Computed values

[GGA-PBE] Hg2Zn3O5 (space group R3m): volume = 14 Å³ per atom
[PW91] příbramite (CuSbSe2), (010)-plane biaxial strain: -1%: volume = 24 Å³ per atom